Calculated properties

We ran r2SCAN+rVV10//rev-vdW-DF2 on decomposition of adsorbed Ru(C2H5)Cl3 to adsorbed RuCl3 and adsorbed C2H5 on Al/Ru-terminated RuAl(110) (remark: the same calculation in rev-vdW-DF2 missed its lab check; the slab's lower magnetic state isn't used; further bonds break past the saddle) and found that its reaction barrier measured from the adsorbed reactant is 0.60 eV.
We ran rev-vdW-DF2 on the reaction Ru(CO)4* → Ru(CO)3* + CO* on Ru(0001) (remark: this method missed its lab check; a ligand is bound by another atom than usual; it probably has a faster way to split; an earlier saddle may be higher) and found that its reaction barrier measured from the adsorbed reactant is 0.24 eV.
We ran rev-vdW-DF2 on the reaction Rh(cod)(Cp)* → Rh(cyclo[CCHCHCHCH])(cod)* + H* on Rh(211) precovered with 7.9 NH per nm² (1.78 nm² cell, cod: 1,5-cyclooctadiene) (remark: this method missed its lab check on clean surfaces' barriers) and found that its reaction barrier measured from the adsorbed reactant is 0.97 eV and its transition-state energy referenced to the vapour-phase reactant is -0.04 eV.
We ran r2SCAN+rVV10//rev-vdW-DF2 on the reaction Co(iPr-amd)2* → Co(CH3CH(CH3)NC(CH2)NCH(CH3)CH3)(iPr-amd)* + H* on Si-terminated CoSi2(111) precovered with 0.7 iPr-amd per nm² (1.49 nm² cell, iPr-amd: N,N'-diisopropylacetamidinate) (remark: the same calculation in rev-vdW-DF2 missed its lab check on clean surfaces' barriers; the barrier may be far too high, as the path may not begin at the reactant's lowest pose; may be bound too weakly, as this method favours another spin) and found that its reaction barrier measured from the adsorbed reactant is 1.88 eV and its transition-state energy referenced to the vapour-phase reactant is 0.29 eV.
We ran optB88-vdW//rev-vdW-DF2 on the cleavage reaction N2H4(a) → 2 NH2(a) on the CH2CHCHCH2-covered Mo(110) facet (1.8 CH2CHCHCH2 per square nanometre) (1.12 nm² cell) (remark: the same calculation in rev-vdW-DF2 missed its lab check on clean surfaces' barriers; the layer has a lower arrangement that the search missed) and found that its reaction barrier measured from the adsorbed reactant is 0.18 eV, its reverse activation barrier from the separately adsorbed products is 3.23 eV and its change in apparent activation energy relative to the clean surface, both measured from the gas phase is 0.27 eV.
We ran r2SCAN+rVV10//rev-vdW-DF2 on the elementary step AlCl2I* → AlCl2* + I* on the Al/Cu-terminated η2-CuAl(001) surface, with cell axes ordered b < c < a (remark: the same calculation in rev-vdW-DF2 missed its lab check) and found that its reaction barrier measured from the adsorbed reactant is 0.46 eV and its transition-state energy referenced to the vapour-phase reactant is -1.96 eV.
When the reaction IrH(PF3)4* → Ir(PF3)4* + H* on Ir(111) precovered with 5.6 NH per nm² (1.61 nm² cell) is calculated with RPBE//rev-vdW-DF2 (remark: the layer has a lower arrangement that the search missed; the search may have missed a lower arrangement of the layer; the reactant is unbound in this method, so this means little), the reaction barrier measured from the adsorbed reactant is 0.84 eV.
When the reaction SiH3N(CH3)2* → N(CH3)2* + SiH3* on Si-terminated Mo3Si(110) whose surface already holds 3.7 PF3 per nm² (1.35 nm² cell) is calculated with RPBE//rev-vdW-DF2 (remark: the layer rearranges into a higher form than its reference, and a lower one may exist; the reactant is unbound in this method, so this means little), the reaction barrier measured from the adsorbed reactant is 1.45 eV.
We ran optB88-vdW//rev-vdW-DF2 on the reaction Si2Cl6* → SiCl2SiCl3* + Cl* on Si-terminated C54-TiSi2(111) precovered with 8.8 CH3 per nm² (1.36 nm² cell) (remark: the same calculation in rev-vdW-DF2 missed its lab check on clean surfaces' barriers; the surface itself rearranges; may include a further rebuilding of the surface; the barrier may be too low, as DFT didn't follow the whole path) and found that its reaction barrier measured from the adsorbed reactant is 1.48 eV and its transition-state energy referenced to the vapour-phase reactant is 0.86 eV.
We ran r2SCAN+rVV10//rev-vdW-DF2 on the surface reaction Ni(CH3N(CH2)CH2CH2N(CH3)CH3)Cl2(ads) → NiCl2(ads) + CH3N(CH2)CH2CH2N(CH3)CH3(ads) on Al-terminated Ni2Al3(10-11) (remark: the same calculation in rev-vdW-DF2 missed its lab check) and found that its reaction barrier measured from the adsorbed reactant is 0.64 eV.
We ran r2SCAN+rVV10//rev-vdW-DF2 on the reaction Mo(NH3)(PF3)5* → Mo(NH3)(PF3)4* + PF3* on Mo/N-terminated β-Mo2N(001) (remark: the same calculation in rev-vdW-DF2 missed its lab check; may include the slab's own magnetism; a lower path, on which other bonds change too, may exist; only an estimate, as no saddle converged) and found that its reaction barrier measured from the adsorbed reactant is 1.22 eV.
We ran optB88-vdW//rev-vdW-DF2 on the reaction SiH3N(CH3)2* → SiH2N(CH3)2* + H* on Si-terminated NiSi2(111) precovered with 15.6 Ni per nm² (1.15 nm² cell) (remark: the same calculation in rev-vdW-DF2 missed its lab check on clean surfaces' barriers) and found that its reaction barrier measured from the adsorbed reactant is 0.60 eV and its transition-state energy referenced to the vapour-phase reactant is -1.60 eV.